According to DFT-HSE06, Cu incorporated on the Zn sublattice (Cu_Zn) in tetragonal TaRh2Zn (space group I4/mmm) (substituted fraction x = 1/8) (remark: doubtful: it includes the strain energy of another functional's geometry) has a substitution energy of 0.54 eV.
At the MACE-MPA-0 (machine-learned potential) level, Pd incorporated on the Cu sublattice (Pd_Cu) in monoclinic Hf3Cu2Al7 (space group C2/m) (substituted fraction x = 1/6) shows a substitution energy of -1.33 eV.
At the DFT-r2SCAN level, Sn incorporated on the Ga sublattice (Sn_Ga) (site 2 of 3) in monoclinic Ga3AlBAs5 (space group Cm) (substituted fraction x = 1/15) shows a substitution energy of 1.73 eV.
At the vdW-DF2 level, Fe incorporated on the Ru sublattice (Fe_Ru) in tetragonal Sc4RuPd3 (space group P4/mmm) (substituted fraction x = 1/4) (remark: doubtful: it includes the strain energy of another functional's geometry) shows a substitution energy of 1.04 eV.
According to DFT-r2SCAN, Cd incorporated on the Ga sublattice (Cd_Ga) in tetragonal Cu2InGaSe4 (space group I-42m) (substituted fraction x = 1/4) has a substitution energy of 0.47 eV.
At the PET-OMat-S (machine-learned potential) level, Se incorporated on the S sublattice (Se_S) in monoclinic RuPS (space group P21/c) (substituted fraction x = 1/12) shows a substitution energy of 0.52 eV.
According to DFT-r2SCAN, H incorporated on the O sublattice (H_O) in tetragonal magnesium aluminum oxide (MgAl2O4) (space group I41/amd) (substituted fraction x = 1/16) has a substitution energy of 8.24 eV.
According to DFT-HSE06, In incorporated on the Ti sublattice (In_Ti) in tetragonal TiPd2 (space group I4/mmm) (substituted fraction x = 1/9) has a substitution energy of 0.61 eV.
At the vdW-DF-cx level, Se incorporated on the S sublattice (Se_S) (next to 2 In, 3 Na and 1 Tl) in monoclinic Na2TlInS4 (space group P2/m) (substituted fraction x = 1/16) (remark: doubtful: it includes the strain energy of another functional's geometry) shows a substitution energy of 0.37 eV.
According to MS-PBEl, Ru substituting for Nb in Sr2AlNbO6 (space group Fm-3m) (1 in 4) (remark: doubtful: it includes the strain energy of another functional's geometry) has a substitution energy of 6.83 eV.
According to DFT-HSE06, Sc incorporated on the Ti sublattice (Sc_Ti) in cubic TiAuAl (space group F-43m) (substituted fraction x = 1/8) (remark: doubtful: it includes the strain energy of another functional's geometry) has a substitution energy of -0.28 eV.
According to DFT-r2SCAN, Sb incorporated on the Te sublattice (Sb_Te) (site 3 of 3) in monoclinic HfSnS2Te2 (space group Cm) (substituted fraction x = 1/12) has a substitution energy of 1.02 eV.
According to PET-OMAD-S (machine-learned potential), Lu incorporated on the Sr sublattice (Lu_Sr) in monoclinic Sr2MgTeO6 (space group C2/m) (substituted fraction x = 1/6) has a substitution energy of 1.50 eV.
According to DFT-PBEsol, Te incorporated on the Cu sublattice (Te_Cu) in chalcopyrite copper gallium disulfide (substituted fraction x = 1/8) has a substitution energy of 3.16 eV.
According to DFT-HSE06, I substituting for Br (4-fold site) in RbBr2Cl (space group P-1) (1 in 12) (remark: doubtful: it includes the strain energy of another functional's geometry) has a substitution energy of -0.23 eV.
At the DFT-PBEsol level, Cd incorporated on the Sc sublattice (Cd_Sc) in trigonal RbScGeBr6 (space group P312) (substituted fraction x = 1/6) shows a substitution energy of 4.75 eV.
At the r2SCAN+SOC level, Ge incorporated on the Si sublattice (Ge_Si) in trigonal Sc6PdSi2 (space group P31m) (substituted fraction x = 1/6) (remark: doubtful: it includes the strain energy of another functional's geometry) shows a substitution energy of -0.40 eV.
According to DFT-HSE06, Ca substituting for La (next to 8 La, 2 Ru and 2 Sn) in La4RuSn (space group C2/c) (1 in 16) (remark: doubtful: it includes the strain energy of another functional's geometry) has a substitution energy of 0.17 eV.
According to r2SCAN+D3(BJ)-ATM, Sc incorporated on the Ti sublattice (Sc_Ti) (site 2 of 2) in monoclinic Ca3LaTi4O12 (space group Pm) (substituted fraction x = 1/8) (remark: doubtful: it includes the strain energy of another functional's geometry) has a substitution energy of -1.10 eV.
At the DFT-r2SCAN level, Nb substituting for Ta in Ta3Cu (space group Pm-3n) (1 in 24) shows a substitution energy of -0.08 eV.
At the r2SCAN-L level, I substituting for Te (site 2 of 2) in Sc4GeTe3 (space group Cmmm) (1 in 12) (remark: doubtful: it includes the strain energy of another functional's geometry) shows a substitution energy of 1.20 eV.
At the PET-OMat-S (machine-learned potential) level, Cu incorporated on the Ag sublattice (Cu_Ag) in tetragonal AgHg2GaS4 (space group I-42m) (substituted fraction x = 1/4) shows a substitution energy of -0.01 eV.
At the DFT-r2SCAN level, Mo incorporated on the Mn sublattice (Mo_Mn) in monoclinic MnAu7 (space group C2/m) (substituted fraction x = 1/4) shows a substitution energy of 2.23 eV.
According to DFT-PBEsol, In substituting for Al (site 3 of 3) in Ba2Ag3Al4Sn (space group C222) (1 in 12) has a substitution energy of -0.18 eV.